Relaxed structures from a DFT study of F at the asymmetric 60° grain boundary (-9 3 4)/(-5 -1 20) in C11b MoSi2

They can include metastable forms and reference structures, such as a clean host or a free molecule. Learned potentials proposed many of the starting structures, and made any amorphous part.

The guest in the perfect crystal (FMo96Si192), relaxed in r2SCAN:
289
Lattice="16.3259 0 0 6.2792 15.6866 0 -6.9071 6.6368 15.0217" pbc="T T T"
Mo 3.148 7.85 0.016
Si 8.168 1.284 0.109
Si 11.301 9.133 0.115
Si 16.319 2.619 0.174
Si 19.469 10.451 0.225
Mo 8.167 3.897 0.32
Mo 11.306 11.739 0.323
Si 19.467 13.013 0.427
Si 16.333 5.205 0.452
Si 8.166 6.508 0.532
Si 11.32 14.345 0.54
Mo 16.328 7.811 0.64
Si 5.033 1.23 0.74
Si 8.166 9.074 0.74
Mo 19.453 15.618 0.653
Si 16.328 10.414 0.848
Si 13.165 2.578 0.878
Mo 5.032 3.848 0.95
Mo 8.166 11.685 0.95
Si 13.173 5.151 1.071
Si 16.329 12.976 1.051
Si 5.034 6.462 1.164
Si 8.17 14.294 1.153
Mo 13.183 7.754 1.268
Mo 16.329 15.587 1.259
Si 1.883 1.184 1.362
Si 5.031 9.026 1.369
Si 10.047 2.512 1.469
Si 13.186 10.362 1.474
Mo 1.886 3.8 1.568
Mo 5.027 11.636 1.576
Si 10.048 5.081 1.675
Si 13.191 12.925 1.678
Si 1.889 6.416 1.79
Si 5.021 14.244 1.781
Mo 10.048 7.694 1.889
Mo 13.19 15.537 1.885
Si 15.074 1.134 1.987
Si 18.214 8.981 1.995
Si 6.913 2.462 2.095
Si 10.049 10.305 2.098
Mo 15.07 3.75 2.194
Mo 18.21 11.587 2.203
Si 6.914 5.03 2.305
Si 10.047 12.872 2.301
Si 15.071 6.367 2.414
Si 18.201 14.192 2.423
Mo 6.912 7.641 2.518
Mo 10.049 15.485 2.509
Si 15.071 8.934 2.619
Si 18.206 16.765 2.62
Si 3.771 2.412 2.721
Si 6.911 10.253 2.724
Mo 11.928 3.697 2.828
Mo 15.071 11.542 2.826
Si 3.769 4.981 2.928
Si 6.909 12.821 2.927
Si 11.926 6.313 3.041
Si 15.073 14.152 3.032
Mo 3.771 7.593 3.139
Mo 6.906 15.438 3.123
Si 11.928 8.881 3.245
Si 15.073 16.719 3.239
Si 0.629 2.365 3.341
Mo 8.793 3.645 3.449
Si 3.77 10.204 3.351
Mo 11.931 11.491 3.451
Si 0.629 4.931 3.552
Si 3.77 12.77 3.553
Si 8.794 6.258 3.662
Si 11.931 14.102 3.658
Mo 0.629 7.544 3.764
Mo 3.769 15.384 3.76
Si 8.792 8.826 3.871
Si 11.933 16.67 3.863
Si 13.815 2.31 3.971
Si 16.955 10.155 3.975
Mo 5.653 3.595 4.073
Mo 8.792 11.439 4.078
Si 13.818 4.879 4.174
Si 16.953 12.72 4.182
Si 5.653 6.207 4.288
Si 8.792 14.053 4.281
Mo 13.815 7.494 4.387
Mo 16.954 15.333 4.388
Si 5.655 8.775 4.495
Si 8.79 16.62 4.485
Si 10.676 2.258 4.597
Si 13.816 10.106 4.597
Mo 2.511 3.546 4.697
Mo 5.654 11.388 4.703
Si 10.673 4.827 4.808
Si 13.817 12.675 4.8
Si 2.512 6.158 4.91
Si 5.651 14.001 4.907
Mo 10.675 7.441 5.016
Mo 13.816 15.285 5.01
Si 2.512 8.725 5.118
Si 5.651 16.569 5.111
Si 10.675 10.056 5.223
Si 13.816 17.896 5.219
Mo -0.628 3.495 5.322
Mo 2.513 11.337 5.327
Si 7.536 4.776 5.428
Si 10.674 12.624 5.428
Si -0.628 6.108 5.535
Si 2.513 13.949 5.535
Mo 10.675 15.236 5.635
Mo 7.538 7.391 5.652
Si 15.697 8.676 5.742
Si 18.838 16.516 5.739
Si 10.673 17.847 5.843
Mo 12.561 3.44 5.947
Si 7.537 10.007 5.854
Mo 15.697 11.287 5.952
Si 4.396 4.727 6.052
Si 12.569 6.05 6.146
Si 7.535 12.574 6.053
Si 15.698 13.898 6.16
Mo 4.395 7.34 6.265
Mo 7.534 15.187 6.258
Si 12.563 8.623 6.363
Si 15.698 16.465 6.365
Si 4.395 9.954 6.473
Si 7.533 17.799 6.469
Mo 9.42 3.39 6.573
Mo 12.561 11.24 6.573
Si 1.251 4.678 6.676
Si 4.396 12.522 6.679
Si 9.423 5.999 6.788
Si 12.563 13.855 6.778
Mo 1.253 7.291 6.889
Mo 4.395 15.135 6.887
Si 9.416 8.576 6.995
Si 12.561 16.419 6.985
Si 1.253 9.903 7.099
Si 4.396 17.746 7.095
Mo 6.279 3.341 7.198
Mo 9.42 11.191 7.206
Si -1.885 4.626 7.304
Si 1.252 12.471 7.304
Si 6.275 5.949 7.413
Si 9.419 13.809 7.405
Mo -1.885 7.24 7.516
Mo 1.256 15.08 7.512
Si 6.281 8.525 7.618
Si 9.418 16.374 7.611
Si 14.444 9.853 7.726
Si 17.585 17.686 7.718
Mo 6.279 11.141 7.832
Mo 9.415 18.98 7.823
Si 11.305 4.564 7.927
Si 14.443 12.42 7.932
Si 3.123 5.9 8.026
Si 6.275 13.759 8.032
Mo 11.316 7.174 8.121
Mo 14.443 15.028 8.136
Si 3.131 8.471 8.24
Si 6.276 16.325 8.239
Si 11.324 9.821 8.322
Si 14.443 17.633 8.348
Mo 3.134 11.088 8.451
Si 11.317 12.393 8.538
Mo 6.278 18.933 8.451
Si 8.163 4.507 8.553
Si -0.003 5.857 8.663
Si 3.133 13.703 8.658
Mo 8.166 7.141 8.787
Mo 11.305 14.992 8.759
Si -0.004 8.423 8.872
Si 3.136 16.268 8.866
Si 8.171 9.753 9.019
Si 11.3 17.593 8.969
Mo -0.001 11.035 9.081
Mo 3.141 18.877 9.077
Si 5.02 4.467 9.178
Si 8.157 12.35 9.159
Si -3.141 5.798 9.286
Si 0.001 13.645 9.289
Mo 5.002 7.074 9.378
Mo 8.161 14.952 9.388
Si 13.188 8.373 9.5
Si 16.328 16.206 9.492
Si 4.99 9.721 9.583
Si 8.16 17.554 9.598
Mo 13.183 10.988 9.707
Mo 16.339 18.795 9.685
Si 1.882 4.429 9.807
Si 5.002 12.293 9.797
Si 10.042 5.701 9.921
Si 13.193 13.603 9.913
Mo 1.88 7.04 10.019
Si 10.144 8.306 9.976
Mo 5.017 14.894 10.015
Si 13.189 16.162 10.117
Si 1.881 9.652 10.229
Si 5.021 17.5 10.226
Mo 10.068 10.994 10.305
Mo 13.17 18.748 10.317
Si 1.884 12.219 10.437
Si 5.022 20.064 10.434
Si 6.919 5.654 10.544
Si 10.066 13.589 10.516
Mo -1.267 6.991 10.648
Si 6.756 8.256 10.646
Mo 1.886 14.827 10.644
Si 10.05 16.136 10.742
Si -1.258 9.604 10.857
Mo 6.874 10.946 10.941
Si 1.885 17.432 10.853
Mo 10.046 18.733 10.955
Si -1.253 12.168 11.062
Si 1.887 19.992 11.059
Si 3.768 5.65 11.162
Si 6.877 13.54 11.151
Mo 11.914 6.94 11.276
Mo -1.254 14.773 11.271
Si 3.767 8.224 11.377
Si 6.899 16.089 11.371
Si 11.891 9.553 11.491
Si 15.073 17.372 11.479
Mo 3.771 10.838 11.583
Mo 6.905 18.687 11.583
Si 11.958 12.144 11.685
Si 15.072 19.871 11.68
Si 0.628 5.608 11.794
Si 3.762 13.455 11.795
Mo 8.796 6.603 11.872
Mo 11.933 14.743 11.899
Si 0.629 8.173 12.001
Si 3.765 16.019 12
F 8.775 8.57 12.052
Si 11.934 17.34 12.107
Si 8.794 10.134 12.156
Mo 0.63 10.784 12.211
Mo 3.77 18.627 12.211
Si 8.789 12.34 12.338
Si 11.931 19.896 12.312
Si -2.51 5.547 12.425
Si 0.63 13.394 12.422
Mo 5.673 6.842 12.52
Mo 8.79 14.738 12.529
Si -2.509 8.123 12.625
Si 0.632 15.955 12.629
Si 5.695 9.456 12.726
Si 8.791 17.32 12.736
Mo -2.512 10.736 12.84
Mo 0.647 18.542 12.847
Si 5.625 12.045 12.948
Si 8.791 19.868 12.94
Si 0.621 21.139 13.036
Mo 2.525 6.791 13.147
Si -2.503 13.351 13.05
Mo 5.648 14.65 13.153
Si 13.82 15.91 13.257
Si 10.827 8.037 13.351
Si 2.516 9.404 13.359
Si 5.65 17.252 13.363
Mo 10.709 10.74 13.49
Mo 13.806 18.494 13.479
Si 2.512 11.969 13.567
Si 5.651 19.814 13.567
Si 10.706 13.334 13.697
Si 13.823 21.092 13.66
Mo -0.623 6.738 13.776
Mo 2.515 14.579 13.779
Si 10.682 15.883 13.887
Si 7.433 7.986 14.033
Si -0.622 9.35 13.987
Si 2.517 17.184 13.99
Mo 7.514 10.692 14.128
Mo 10.676 18.481 14.092
Si -0.624 11.917 14.193
Si 2.517 19.749 14.194
Si 7.516 13.285 14.333
Si 10.678 21.084 14.303
Mo -3.744 6.669 14.414
Mo -0.623 14.524 14.408
Si 4.395 7.973 14.503
Si 7.531 15.837 14.516
Si -3.732 9.315 14.635
Si -0.624 17.13 14.614
Mo 4.4 10.588 14.716
Mo 7.535 18.435 14.719
Si -3.744 11.887 14.835
Si -0.624 19.69 14.82
Si 4.391 13.205 14.931
Si 7.539 21.043 14.926
Mo 9.416 6.64 15.008

The guest in the perfect crystal (FMo96Si192), relaxed in r2SCAN:
289
Lattice="16.3259 0 0 6.2792 15.6866 0 -6.9071 6.6368 15.0217" pbc="T T T"
Mo 3.172 7.868 0.007
Mo 6.28 15.678 0.001
Si 8.163 1.282 0.101
Si 11.283 9.14 0.102
Si 16.332 2.522 0.23
Si 19.475 10.465 0.209
Mo 8.159 3.896 0.313
Mo 11.301 11.743 0.312
Si 19.464 13.024 0.415
Si 8.164 6.511 0.523
Si 11.306 14.35 0.521
Mo 19.457 15.628 0.63
Si 5.033 1.229 0.728
Mo 16.333 7.797 0.654
Si 8.164 9.081 0.729
Si 13.151 2.542 0.838
Si 16.327 10.412 0.838
Mo 5.03 3.845 0.944
Mo 8.164 11.691 0.939
Si 13.175 5.138 1.048
Si 16.44 5.344 0.995
Si 16.325 12.973 1.042
Si 5.048 6.463 1.148
Si 8.165 14.298 1.144
Mo 13.161 7.766 1.271
Mo 16.323 15.583 1.251
Si 1.9 1.167 1.356
Si 5.042 9.04 1.358
Si 10.043 2.512 1.463
Si 13.179 10.364 1.465
Mo 1.912 3.782 1.569
Mo 5.027 11.642 1.566
Si 10.041 5.08 1.669
Si 13.187 12.924 1.667
Si 2.024 6.466 1.795
Si 5.023 14.248 1.771
Mo 10.042 7.696 1.88
Mo 13.189 15.534 1.878
Si 15.057 1.116 1.987
Si 18.212 8.996 1.987
Si 6.912 2.46 2.088
Si 10.044 10.31 2.089
Mo 15.048 3.731 2.205
Mo 18.211 11.59 2.193
Si 6.914 5.029 2.297
Si 10.048 12.875 2.294
Si 18.208 14.199 2.401
Si 14.949 6.411 2.472
Mo 6.912 7.646 2.507
Mo 10.051 15.484 2.505
Si 15.072 8.946 2.612
Si 18.202 16.765 2.609
Si 3.793 2.4 2.726
Si 6.912 10.259 2.715
Mo 11.928 3.694 2.824
Mo 15.07 11.54 2.818
Si 3.794 4.972 2.932
Si 6.909 12.824 2.92
Si 11.91 6.31 3.035
Si 15.071 14.151 3.027
Mo 3.788 7.603 3.142
Mo 6.909 15.433 3.131
Si 11.917 8.888 3.242
Si 15.071 16.718 3.232
Si 0.63 2.347 3.343
Si 3.775 10.211 3.342
Mo 8.792 3.645 3.444
Mo 11.929 11.492 3.444
Si 3.768 12.773 3.546
Si 0.641 4.922 3.602
Si 8.791 6.259 3.656
Si 11.934 14.101 3.652
Mo 0.629 7.539 3.756
Mo 3.766 15.382 3.758
Si 8.792 8.829 3.862
Si 11.938 16.666 3.86
Si 13.798 2.299 3.986
Si 16.956 10.157 3.969
Mo 5.658 3.594 4.072
Mo 8.792 11.441 4.069
Si 13.797 4.87 4.192
Si 16.955 12.723 4.171
Si 5.662 6.209 4.283
Si 8.793 14.05 4.278
Mo 13.802 7.501 4.399
Mo 16.953 15.333 4.382
Si 5.665 8.783 4.493
Si 8.794 16.616 4.485
Si 10.672 2.259 4.594
Si 13.811 10.109 4.595
Mo 2.517 3.545 4.691
Mo 5.654 11.391 4.695
Si 10.67 4.828 4.804
Si 13.816 12.674 4.796
Si 2.524 6.162 4.912
Si 5.651 13.999 4.904
Mo 10.672 7.443 5.012
Mo 13.816 15.285 5.006
Si 2.512 8.728 5.113
Si 5.651 16.565 5.112
Si 10.673 10.057 5.219
Si 13.819 17.897 5.218
Mo -0.631 3.494 5.318
Mo 2.512 11.338 5.32
Si 7.539 4.779 5.427
Si 10.676 12.624 5.422
Si -0.633 6.11 5.54
Si 2.51 13.948 5.531
Mo 7.537 7.393 5.636
Mo 10.677 15.235 5.632
Si 15.701 8.677 5.737
Si 18.833 16.515 5.74
Si 7.538 10.006 5.844
Si 10.681 17.845 5.846
Mo 15.699 11.287 5.944
Mo 12.555 3.442 5.951
Si 7.536 12.573 6.047
Si 4.401 4.727 6.052
Si 12.552 6.057 6.163
Si 15.699 13.9 6.153
Mo 4.398 7.341 6.259
Mo 7.536 15.185 6.258
Si 12.551 8.629 6.372
Si 15.699 16.469 6.36
Si 4.395 9.954 6.467
Si 7.536 17.796 6.469
Mo 9.419 3.395 6.572
Mo 12.56 11.239 6.57
Si 1.258 4.676 6.678
Si 4.394 12.521 6.672
Si 9.419 6.007 6.786
Si 12.562 13.852 6.777
Mo 1.256 7.288 6.882
Mo 4.394 15.134 6.884
Si 9.417 8.575 6.991
Si 12.563 16.421 6.983
Si 1.256 9.902 7.093
Si 4.393 17.743 7.099
Mo 6.281 3.345 7.197
Mo 9.42 11.189 7.194
Si -1.886 4.625 7.304
Si 1.254 12.471 7.298
Si 6.281 5.957 7.409
Si 9.422 13.802 7.4
Mo -1.883 7.238 7.508
Mo 17.581 15.083 7.509
Si 6.28 8.524 7.614
Si 9.42 16.368 7.611
Si 14.445 9.852 7.715
Si 17.579 17.696 7.722
Mo 6.276 11.137 7.819
Mo 9.42 18.979 7.821
Si 11.3 4.578 7.931
Si 14.445 12.422 7.92
Si 3.141 5.904 8.033
Si 6.274 13.75 8.027
Mo 11.303 7.19 8.137
Mo 14.445 15.036 8.131
Si 3.138 8.471 8.237
Si 6.278 16.317 8.237
Si 11.309 9.8 8.336
Si 14.445 17.649 8.343
Mo 3.136 11.085 8.445
Mo 6.279 18.928 8.446
Si 11.309 12.37 8.54
Si 8.163 4.529 8.553
Si 0 5.853 8.657
Si 3.135 13.699 8.655
Mo 8.163 7.141 8.763
Mo 11.308 14.987 8.755
Si 0 8.421 8.862
Si 3.134 16.269 8.862
Si 8.162 9.748 8.969
Si 11.305 17.598 8.97
Mo 0 11.036 9.071
Mo 3.139 18.879 9.073
Si 5.024 4.476 9.178
Si 8.158 12.32 9.157
Si -3.139 5.802 9.282
Si 0.001 13.649 9.28
Mo 5.021 7.088 9.386
Mo 8.163 14.932 9.384
Si 13.192 8.37 9.486
Si 16.326 16.219 9.488
Si 5.01 9.697 9.588
Si 8.163 17.544 9.594
Mo 13.193 10.985 9.691
Mo 16.326 18.83 9.699
Si 1.883 4.424 9.802
Si 5.012 12.267 9.793
Si 10.046 5.757 9.916
Si 13.2 13.603 9.9
Mo 1.882 7.034 10.009
Mo 5.016 14.885 10.009
Si 10.046 8.324 10.12
Si 13.197 16.177 10.104
Si 1.879 9.648 10.218
Si 5.021 17.496 10.221
Mo 10.051 10.936 10.302
Mo 13.187 18.781 10.324
Si 1.879 12.22 10.424
Si 5.024 20.06 10.428
Si 6.908 5.706 10.54
Si 10.083 13.564 10.499
Mo -1.252 6.986 10.635
Mo 1.88 14.834 10.635
Si 6.907 8.272 10.744
Si 10.046 16.119 10.739
Si -1.253 9.599 10.843
Si 1.88 17.448 10.846
Mo 6.893 10.884 10.93
Mo 10.045 18.723 10.952
Si -1.25 12.169 11.052
Si 6.858 13.512 11.141
Si 1.884 20.013 11.053
Si 3.765 5.65 11.159
Mo -4.387 6.932 11.255
Mo 15.073 14.786 11.26
Si 3.759 8.217 11.364
Si 6.907 16.068 11.365
Si 11.942 9.533 11.452
Si 15.073 17.4 11.471
Mo 3.758 10.833 11.57
Mo 6.909 18.673 11.577
Si 11.963 12.119 11.657
Si 15.07 19.968 11.679
Si 0.628 5.6 11.785
Si 3.752 13.451 11.783
Mo 8.791 6.887 11.893
Mo 11.946 14.75 11.877
Si 0.628 8.17 11.991
Si 3.753 16.025 11.986
Si 8.741 12.123 12.071
Si 11.936 17.349 12.098
Si 8.801 9.526 12.156
Mo 0.632 10.784 12.2
Mo 3.767 18.629 12.201
Si 11.929 19.911 12.305
Si -2.509 5.551 12.41
Si 0.628 13.399 12.411
Mo 5.639 6.829 12.51
Mo 8.792 14.639 12.519
Si -2.498 8.113 12.613
Si 0.628 15.969 12.617
Si 5.632 9.431 12.708
Si 8.791 17.287 12.725
Mo -2.492 10.741 12.826
Mo 0.628 18.58 12.827
Si 5.611 12.016 12.923
Si 8.789 19.858 12.931
Si -2.494 13.352 13.038
Si 0.633 21.191 13.035
Mo 2.508 6.783 13.14
Mo 5.631 14.648 13.136
Si 10.691 8.072 13.235
Si 13.833 15.929 13.238
Si 2.508 9.398 13.348
Mo 10.831 10.637 13.406
Si 5.646 17.248 13.352
Mo 13.817 18.531 13.454
Si 2.506 11.968 13.559
Si 10.79 13.364 13.614
Si 5.652 19.811 13.558
Si 13.808 21.14 13.663
Mo -0.625 6.735 13.767
Mo 2.508 14.585 13.766
Si 7.515 8.021 13.868
Si 10.674 15.873 13.88
Si -0.624 9.35 13.977
Si 2.508 17.198 13.977
Mo 7.372 10.581 14.095
Mo 10.674 18.473 14.081
Si -0.621 11.918 14.183
Si 2.513 19.762 14.183
Si 7.408 13.309 14.288
Si 10.672 21.085 14.29
Mo -3.757 6.68 14.395
F 9.217 11.542 14.399
Mo -0.621 14.535 14.394
Si 4.38 7.961 14.497
Si 7.539 15.822 14.504
Si -3.733 9.281 14.594
Si -0.623 17.148 14.603
Mo 4.375 10.589 14.712
Mo 7.534 18.423 14.707
Si -3.754 11.876 14.813
Si -0.627 19.709 14.809
Si 4.38 13.2 14.923
Si 7.535 21.037 14.917

The guest in the perfect crystal (FMo96Si192), relaxed in r2SCAN:
289
Lattice="16.3259 0 0 6.2792 15.6866 0 -6.9071 6.6368 15.0217" pbc="T T T"
Mo 3.14 7.845 0.003
Si 8.162 1.282 0.108
Si 11.301 9.124 0.105
Si 19.467 10.458 0.211
Mo 6.294 15.623 0.158
Si 16.315 2.665 0.342
Mo 8.162 3.898 0.317
Mo 11.304 11.735 0.316
Si 16.33 5.19 0.414
Si 19.464 13.023 0.417
Si 8.161 6.511 0.526
Si 11.323 14.34 0.54
Mo 16.324 7.791 0.627
Mo 19.44 15.632 0.641
Si 5.043 1.226 0.748
Si 8.161 9.075 0.733
Si 16.325 10.404 0.837
Si 13.162 2.57 0.885
Mo 8.166 11.681 0.949
Mo 5.04 3.858 0.955
Si 13.181 5.132 1.043
Si 16.324 12.971 1.044
Si 5.027 6.465 1.156
Si 8.165 14.28 1.183
Mo 13.186 7.739 1.251
Mo 16.32 15.584 1.257
Si 1.887 1.192 1.367
Si 5.021 9.027 1.359
Si 10.04 2.513 1.469
Si 13.187 10.352 1.464
Mo 1.9 3.819 1.594
Mo 5.015 11.631 1.577
Si 10.044 5.082 1.672
Si 13.189 12.918 1.673
Si 1.886 6.417 1.784
Si 5.004 14.229 1.793
Mo 10.046 7.692 1.88
Mo 13.189 15.534 1.882
Si 15.056 1.128 2.021
Si 18.208 8.978 1.982
Si 6.912 2.464 2.097
Si 10.046 10.301 2.091
Mo 15.059 3.761 2.213
Mo 18.206 11.588 2.194
Si 6.917 5.037 2.307
Si 10.048 12.868 2.302
Si 15.068 6.362 2.406
Si 18.199 14.195 2.414
Mo 6.907 7.643 2.508
Mo 10.053 15.485 2.508
Si 15.069 8.926 2.607
Si 18.198 16.766 2.619
Si 3.774 2.414 2.737
Si 6.904 10.252 2.719
Mo 11.924 3.698 2.825
Mo 15.068 11.537 2.818
Si 3.774 4.991 2.937
Si 6.903 12.813 2.935
Si 11.928 6.31 3.029
Si 15.069 14.149 3.03
Mo 3.767 7.595 3.135
Si 11.929 8.876 3.233
Mo 6.908 15.44 3.15
Si 15.07 16.719 3.239
Si 3.763 10.203 3.344
Si 0.63 2.364 3.356
Mo 8.791 3.647 3.447
Mo 11.931 11.487 3.443
Si 0.625 4.94 3.567
Si 3.761 12.768 3.555
Si 8.791 6.261 3.657
Si 11.931 14.1 3.656
Mo 0.625 7.545 3.76
Mo 20.083 15.382 3.766
Si 8.789 8.827 3.861
Si 11.934 16.669 3.865
Si 13.807 2.312 3.982
Si 16.952 10.154 3.966
Mo 5.653 3.598 4.073
Mo 8.79 11.438 4.071
Si 13.804 4.886 4.187
Si 16.95 12.72 4.174
Si 5.651 6.211 4.284
Si 8.789 14.052 4.283
Mo 13.811 7.494 4.383
Mo 16.949 15.334 4.386
Si 5.649 8.777 4.489
Si 8.789 16.62 4.493
Si 10.671 2.261 4.597
Si 13.813 10.105 4.589
Mo 2.511 3.548 4.702
Mo 5.646 11.387 4.7
Si 10.67 4.832 4.803
Si 13.813 12.673 4.796
Si 2.51 6.161 4.91
Si 5.644 13.999 4.909
Mo 10.673 7.443 5.009
Mo 13.813 15.285 5.008
Si 2.508 8.727 5.113
Si 5.648 16.568 5.118
Si 10.674 10.055 5.215
Si 13.813 17.898 5.22
Mo -0.634 3.497 5.325
Mo 2.506 11.336 5.324
Si 7.533 4.781 5.427
Si 10.673 12.624 5.422
Si -0.631 6.11 5.533
Si 2.505 13.948 5.536
Mo 7.531 7.393 5.632
Mo 10.673 15.236 5.633
Si 15.696 8.677 5.735
Si 18.83 16.519 5.743
Si 7.532 10.005 5.843
Si 10.672 17.848 5.847
Mo 12.554 3.445 5.95
Mo 15.695 11.289 5.945
Si 7.53 12.574 6.049
Si 4.392 4.73 6.053
Si 12.555 6.059 6.157
Si 15.696 13.902 6.155
Mo 4.39 7.342 6.262
Mo 7.531 15.185 6.264
Si 12.558 8.627 6.356
Si 15.694 16.469 6.364
Si 4.389 9.954 6.47
Si 7.532 17.797 6.473
Mo 9.415 3.394 6.571
Mo 12.558 11.241 6.568
Si 1.252 4.678 6.678
Si 4.389 12.522 6.676
Si 9.415 6.01 6.781
Si 12.557 13.854 6.779
Mo 1.251 7.292 6.886
Mo 4.389 15.135 6.887
Si 9.414 8.577 6.983
Si 12.555 16.42 6.987
Si 1.251 9.904 7.094
Si 4.391 17.745 7.097
Mo 6.273 3.344 7.196
Mo 9.416 11.192 7.193
Si -1.886 4.626 7.299
Si 1.251 12.473 7.301
Si 6.271 5.956 7.407
Si 9.415 13.805 7.405
Mo 14.442 7.241 7.508
Mo 17.577 15.084 7.512
Si 6.274 8.526 7.61
Si 9.415 16.37 7.615
Si 14.443 9.857 7.712
Si 17.577 17.694 7.721
Mo 6.271 11.14 7.824
Mo 9.412 18.979 7.824
Si 11.299 4.575 7.922
Si 14.446 12.43 7.915
Si 3.131 5.905 8.032
Si 6.271 13.753 8.033
Mo 11.306 7.191 8.133
Mo 14.439 15.036 8.134
Si 3.13 8.475 8.238
Si 6.274 16.318 8.241
Si 11.299 9.809 8.325
Si 14.436 17.645 8.345
Mo 3.131 11.089 8.449
Si 8.153 4.521 8.541
Si 11.302 12.385 8.537
Mo 6.274 18.93 8.451
Si -0.002 5.854 8.656
Mo 8.155 7.149 8.746
Si 3.131 13.701 8.659
Mo 11.299 14.987 8.759
Si -0.003 8.425 8.862
Si 3.134 16.267 8.867
Si 8.158 9.759 8.958
Si 11.296 17.595 8.972
Mo -0.005 11.039 9.074
Mo 3.138 18.877 9.075
Si 5.013 4.474 9.174
Si 8.15 12.335 9.163
Si -3.129 5.798 9.263
Si -0.005 13.651 9.286
Mo 5.008 7.088 9.384
Mo 8.158 14.937 9.388
Si 13.196 8.37 9.468
Si 16.321 16.217 9.491
Si 5.009 9.706 9.587
Si 8.159 17.545 9.599
Mo 13.194 11.001 9.684
Mo 16.324 18.823 9.693
Si 1.877 4.424 9.804
Si 5.006 12.28 9.796
Si 10.034 5.74 9.878
Si 13.186 13.607 9.906
Mo 1.873 7.039 10.014
Mo 5.017 14.885 10.015
Si 10.044 8.334 10.108
Si 13.182 16.168 10.116
Si 1.876 9.654 10.222
Si 5.02 17.493 10.225
Mo 10.05 10.963 10.3
Mo 13.173 18.773 10.32
Si 1.875 12.224 10.429
Si 5.021 20.059 10.431
Si 6.881 5.686 10.527
Si 10.044 13.559 10.53
Mo -1.263 6.99 10.638
Mo 1.879 14.831 10.641
Si 6.878 8.274 10.712
Si 10.044 16.118 10.744
Si -1.252 9.609 10.841
Mo 6.888 10.903 10.941
Si 1.877 17.439 10.851
Mo 10.04 18.728 10.954
Si 1.883 19.997 11.042
Si -1.257 12.175 11.058
Si 3.75 5.65 11.156
Mo 11.933 6.928 11.24
Si 6.901 13.503 11.16
Si 11.943 9.623 11.343
Mo 15.066 14.782 11.268
Si 3.75 8.22 11.364
Si 6.904 16.066 11.37
Si 15.063 17.395 11.473
Mo 3.756 10.838 11.576
Mo 6.902 18.678 11.581
Mo 8.74 6.851 11.735
Si 11.932 12.141 11.684
Si 15.055 19.964 11.668
Si 0.623 5.602 11.789
Si 3.762 13.449 11.79
Mo 11.929 14.734 11.891
Si 0.625 8.172 11.995
Si 8.731 9.572 11.996
Si 3.764 16.013 11.997
Si 11.931 17.346 12.103
Mo 0.623 10.785 12.206
Mo 3.767 18.624 12.207
Si 8.795 12.078 12.311
Si 11.928 19.912 12.31
Si -2.509 5.54 12.415
Si 0.625 13.398 12.416
Mo 5.62 6.835 12.515
Mo 8.788 14.679 12.518
Si -2.457 8.121 12.611
Si 0.624 15.961 12.623
Si 5.609 9.465 12.695
Si 8.789 17.293 12.728
Mo -2.513 10.733 12.832
Mo 0.627 18.568 12.832
Si 5.645 12.021 12.937
Si 8.787 19.859 12.936
Si -2.51 13.352 13.041
Si 0.653 21.101 13.03
Mo 2.501 6.786 13.145
Mo 5.65 14.626 13.146
Si 11.239 8.292 13.153
Si 13.811 15.92 13.249
F 9.664 7.699 13.422
Si 2.502 9.402 13.354
Si 5.65 17.239 13.356
Mo 10.7 10.692 13.453
Mo 13.812 18.526 13.458
Si 2.507 11.969 13.562
Si 5.651 19.806 13.562
Si 10.676 13.305 13.668
Si 13.862 21.17 13.661
Mo -0.633 6.737 13.776
Mo 2.51 14.578 13.772
Si 7.294 8.05 13.924
Si 10.674 15.866 13.874
Si -0.619 9.356 13.988
Si 2.506 17.187 13.983
Mo 7.537 10.592 14.08
Mo 10.671 18.476 14.084
Si -0.628 11.923 14.187
Si 2.518 19.742 14.2
Si 7.532 13.24 14.293
Si 10.668 21.084 14.294
Mo -3.754 6.672 14.42
Mo -0.63 14.53 14.398
Si 4.371 7.968 14.505
Si 7.533 15.812 14.5
Si -0.632 17.142 14.614
Si -3.701 9.35 14.734
Mo 4.39 10.582 14.711
Mo 7.534 18.424 14.71
Si -3.765 11.889 14.814
Si -0.635 19.709 14.833
Si 4.391 13.195 14.921
Si 7.537 21.035 14.923
